Computed values

Calculations on Mg2Zr3Sb3N in P6_3/mcm, no. 193 with r2SCAN meta-GGA yield a cell volume per atom of 19.7 A^3/atom.

Calculations on the (221) surface of Bi13O20 in P23 with r2SCAN meta-GGA yield an E_surf of 0.53 J/m2.

With HSEsol, we obtain for Mg8InTe6Se3 in P1, no. 1 a calculated smallest direct gap of 1.66 eV, a calculated Eg^SOC of 1.39 eV and an energy relative to competing phases of 63 meV atom⁻¹.

Calculations on BaSrCa5Bi2SiO6 in Cmcm, no. 63 with DFT (PBEsol) yield a bulk modulus B of 53 GPa.

Calculations on the YBiO4 (1 1 2) surface in I4_1/a, no. 88 (atoms: as cut) with HSE06, as a correction to r2SCAN+rVV10 yield an E_vac − E_VBM (HSE06) of 9.11 eV and an electron affinity (EA) from the HSE06 hybrid functional of 6.35 eV.

Calculations on Mn3(AsO4)2 in P2_1/c, no. 14 with r2SCAN+U yield a rigidity modulus of 32 GPa and a tensile modulus of 83 GPa.

Calculations on the Sc2Hf8Sn2N9 (0001) surface in R-3m, no. 166 (slab: large) with RPBE yield a DFT-RPBE adsorption energy E_ads of O of 1.50 eV.

With r2SCAN meta-GGA, we obtain for Rb2Nb5O8 in P4/mmm a cell volume per atom of 14.4 A^3/atom.

Calculations on the Ti2TcSi2 (1 1 1) surface in P4/mbm, no. 127 with r2SCAN meta-GGA yield a vacuum work function of 4.35 eV.

With the study of a molecule's splitting in DFT (r2SCAN, on a path from the gas that only a learned potential relaxed), we obtain for the Ba21OSe6S8F12 (2-1-14) surface in P31m, no. 157 (remark: on the first side of (2−1−14)) a r²SCAN barrier height Eb for dissociative chemisorption of gaseous H2 of 0 eV.

With r2SCAN+rVV10, we obtain for Cs2Ge2Se5 in I-42m, no. 121 a closest approach in energy of the next band to the lowest conduction band in the vicinity of the CBM of 0.22 eV, a m*e along the lightest axis of 0.83 m0, a largest principal value of the conduction-band effective mass tensor of 1.17 m0, an energy of the lowest opposite-spin conduction state above the conduction band minimum of 0.00 eV, an interband spacing to the next-higher band at the electron band edge of 0.34 eV and a closest approach in energy of the top valence band to the next lower band around the VBM of 0.17 eV.

With r2SCAN+rVV10, we obtain for HfZrSe4 in P2/m a ρ_calc of 6.38 g/cm3, an energy relative to competing phases of 1 meV atom⁻¹ and a cohesive energy (E_coh) of 5.47 eV/atom.

Calculations on TiAgAu in Pnma with r2SCAN meta-GGA yield a rigidity modulus of 52 GPa and a tensile modulus of 139 GPa.

Calculations on ZnBeAlPN4 in P21/c with r2SCAN meta-GGA yield a ρ_calc of 4.12 g/cm3, an energy relative to competing phases of 39 meV atom⁻¹ and a cohesive energy (E_coh) of 4.96 eV/atom.

Calculations on the Pd6AuHg (1 1 2) surface in C2/m, no. 12 with r2SCAN meta-GGA yield a r2SCAN molecular adsorption energy of H2O of -0.43 eV.

Calculations on Ca3HfSnO7 in Cc, no. 9 with r2SCAN meta-GGA yield a formation energy from the elements of -3.09 eV/atom.

Calculations on Cu2ZnSiTe2S2 in C2, no. 5 with HSE06 with spin-orbit coupling yield a calculated E_gap of 1.70 eV.

Calculations on a phosphorus dopant on a sulfur site (PS) in NaAgBeSiS4 in Pc, no. 7 with the study of a defect (r2SCAN, against HSE06's band edges) yield an energy of formation of the defect with the Fermi energy at the gap centre, in the growth limit that favours it of 1.63 eV.

With r2SCAN meta-GGA, we obtain for the In2Ga13RhO24 (1 1 0) surface in P-1, no. 2 an E_surf of 0.67 J/m2.

Calculations on the TaVO5 (0 0 1) surface in P4/n, no. 85 with PET-MAD, on structures that it relaxed and DFT didn't (remark: on (001), O next to V, H to O and Ta) yield a MLIP activation barrier Ea for H2O dissociation from the gas phase at MLIP-optimized geometries of 0.66 eV, an energy barrier for H2O(ads) dissociation from a machine learning force field (MLFF), with structures optimised by the same model of 1.44 eV and a transition-state energy for H2O dissociation (MLIP energies and geometries) of 0.66 eV.

With r2SCAN meta-GGA, we obtain for Y6Fe13Sn in I4/mcm, no. 140 (remark: the magnetic order is undecided) a net spin moment of 0.00 μ_B/atom.

Calculations on LiP3H2 in Cc, no. 9 with r2SCAN meta-GGA yield a ρ_calc of 1.69 g/cm3, an energy relative to competing phases of 24 meV atom⁻¹ and a cohesive energy (E_coh) of 2.97 eV/atom.

Calculations on AlGeSe in P-3m1, no. 164 with r2SCAN+rVV10 yield a net spin moment of 0.00 μ_B/atom.

With r2SCAN meta-GGA, we obtain for AgSc15O16(SeO3)8 in P1, no. 1 a formation energy from the elements of -2.59 eV/atom.